First-principles data

SiO₂(101) (α-cristobalite, 4.9 single silanols/nm²), band of the scissor of OH2 bonded to Mg (one mode per cell) at the reacting site before the step Mg-O-H* + Hf(NMe2)4 → Mg-O-Hf(NMe2)3* + HNMe2 (earlier: MgCp2 binds at O-H and loses Cp as CpH, then H2O replaces the grafted group's Cp with OH, releasing CpH), cell area 1.6 nm² by r2SCAN+rVV10 (remark: not checked against measurements; other bonds also changed, which the equation doesn't show) => surface-normal component of the infrared intensity per cell 13 km/mol
H-passivated Si(100)-2×1 surface made up of H–Si–Si–H dimers, band of the symmetric C-H stretch of CH3 bonded to O (one mode per cell) at the reacting site after the step Si-H* + Hf(MeCp)2Me(OMe) → Si-Hf(MeCp)2(OMe)* + CH4, cell area 1.2 nm² by r2SCAN+rVV10 (remark: not checked against measurements; the product may have lower forms) => surface-normal component of the infrared intensity per cell 11 km/mol
β-Si3N4(0001) with 6.0 NH2 and 6.0 NH per nm², band of the N-H stretch of weakly hydrogen-bonded NH bonded to two Si (one mode per cell) at the reacting site after the step N-HfCl3* + N2H4 → N-HfCl2(NHNH2)* + HCl (earlier: HfCl4 binds at N-H and loses Cl as HCl), 1.5 nm² cell by DFT (PBEsol) (remark: not checked against measurements; the product may have lower forms) => surface-normal component of the infrared intensity per cell 19 km/mol
Ru(0001) with no preadsorbed species, band of the in-plane vibration of H bonded to three Ru (the 2nd highest in wavenumber of 3 such; one mode per cell) at the reacting site after the step SiH2Cl* → SiH2* + Cl* (earlier: SiH2Cl2 dissociates at its bond to Cl), cell area 1.0 nm² by r2SCAN+rVV10 (remark: not checked against measurements; two H had left the Si atom beforehand, which the equation doesn't show; the product may have lower forms) => surface-normal component of the infrared intensity per cell 0.1 km/mol
Mo(110) with no preadsorbed species, band of the antisymmetric deformation of CH3 bonded to Al and Mo (the lower in wavenumber of 2 such; one mode per cell) at the reacting site after the step AlMe3 → AlMe2* + Me*, cell area 1.1 nm² by rev-vdW-DF2 (remark: not checked against measurements; the product may have lower forms) => surface-normal component of the infrared intensity per cell 0.0 km/mol
amorphous InGaZnO₄ with 6.9 OH/nm², band of the symmetric Al-C stretch of CH3 bonded to Al (mixed with the rock of CH3 bonded to Al; one mode per cell) at the reacting site after the step O-H* + AlMe3 → O-AlMe2* + CH4, cell area 1.2 nm² by DFT (PBEsol) (remark: not checked against measurements; one small patch, and a learned potential made the glass; the product may have lower forms; rough, from few k-points) => IR intensity per cell summed over both in-plane directions 73 km/mol
hydroxyl-terminated α-Al₂O₃(0001) (15.3 μ-OH/nm²), band of the bend of OH bonded to Hf (one mode per cell) at the reacting site after the step O-H* + O-Hf(OH)3* → (O)2Hf(OH)2* + H2O (earlier: HfCl4 binds at O-H and loses Cl as HCl, then H2O replaces the grafted group's Cl with OH, releasing HCl (three times)), cell area 1.4 nm² by rev-vdW-DF2 (remark: not checked against measurements; the product may have lower forms) => surface-normal component of the infrared intensity per cell 23 km/mol
Al(111) with no preadsorbed species, band of the symmetric C-H stretch of CH3 bonded to N (2 modes per cell) at the reacting site before the step SiMe3* → SiMe2* + Me* (earlier: SiMe3(NMe2) dissociates at its bond to NMe2), cell area 1.1 nm² by DFT (PBEsol) (remark: not checked against measurements) => surface-normal component of the infrared intensity per cell 6.6 km/mol
Ir(111) with no preadsorbed species, band of the Ir-C stretch of CH2 bonded to C and Ir (mixed with the skeletal bend at CH2 bonded to two C; one mode per cell) at the reacting site after the step Ru(EtCp)2 → C14H17Ru* + H* (Ru(EtCp)2 dissociates at a C-H bond of an ethyl's CH3), cell area 1.0 nm² by rev-vdW-DF2 (remark: not checked against measurements; the product may have lower forms) => surface-normal component of the infrared intensity per cell 0.0 km/mol
(10-10) face of GaN whose topmost Ga atoms each carry one NH₂ and whose topmost N atoms each carry one H, band of the Ga-N stretch of NH bonded to Ga and Hf (mixed with the Ga-N stretch of NH2 bonded to Ga and Hf; one mode per cell) at the reacting site after the step N-H* + HfCl4 → N-HfCl3* + HCl, cell area 1.0 nm² by DFT (PBEsol) (remark: not checked against measurements; the product may have lower forms) => surface-normal component of the infrared intensity per cell 0.8 km/mol